Calculated properties

r2SCAN ΔSCF on r2SCAN+rVV10 geometries gives a surface Al atom (bonded to 3 O, and to O of the adsorbate; 0.6 Å below the adsorbate-free surface's top heavy atom) beside reacted MeOH (split into CH3O (on Al) and H (on O)) on bare amorphous Al2O3 (coverage 0.90 per nm²) (remark: one small patch, and a learned potential made the glass; other products may be lower) an Al 2p3/2 BE shift from the substrate signal of -0.01 eV, an initial-state part of BE(Al 2p3/2) − BE(substrate Al 2p3/2) of -0.33 eV and a core-hole screening contribution to the Al 2p3/2 BE shift relative to the substrate signal of 0.32 eV. HSE06 ΔSCF on r2SCAN+rVV10 geometries predicts that a surface Al atom (bonded to F and 3 N; 1.7 Å below the adsorbate-free surface's top heavy atom) beside reacted SiMe3Cl (split into C3H9Si (on F) and Cl (on Al)) on AlN(0001) with 75% F coverage relative to the top-layer Al sites (adsorbed at a surface density of 1.00 × 10¹⁴ per cm²) (remark: its lab check passed, but had no case like this; the slab has an unscreened polarization field; the slab's own field lowers the top's lines by roughly 0.55 eV against the substrate's; other products may be lower) has an Al 2p3/2 BE shift from the substrate signal of -0.39 eV. PBEsol ΔSCF on r2SCAN+rVV10 geometries gives an Al atom (in CH3AlCl; bonded to C and Cl, and to 2 Cl of the surface) of reacted AlMe2Cl (split into CH3AlCl2 (with Cl from the slab, on Cl) and CH3 (on Si)) on (101) face of alpha-cristobalite (SiO2) bearing 4.9 chlorine atoms per square nanometer (adsorbed at a surface density of 0.61 × 10¹⁴ per cm²) (remark: not checked against measurements; other products may be lower) an Al 2p3/2 core-electron binding energy shift (ΔCEBE) relative to Al attached to 2 C and Cl in an isolated (CH3)2AlCl molecule of -0.35 eV. PBEsol ΔSCF on r2SCAN+rVV10 geometries predicts that an Al atom (in C3H7AlO; bonded to O, and to 3 O of the surface) of the adsorbed product of the step O-H* + O-AlMe(OiPr)* → (O)2Al(OiPr)* + CH4 (earlier: AlMe2(OiPr) monomer binds at O-H and loses Me as CH4) on am-Ta2O5 with a surface OH concentration of 4.7 per nm² (adsorbed at a surface density of 0.79 × 10¹⁴ per cm²) (remark: not checked against measurements; one small patch, and a learned potential made the glass; the surface is metastable, as it has a lower form; the product may have lower forms) has an Al 2p3/2 core-electron binding energy shift (ΔCEBE) from Al attached to O and 2 C in gaseous (CH3)2AlOCH(CH3)2 of -0.22 eV.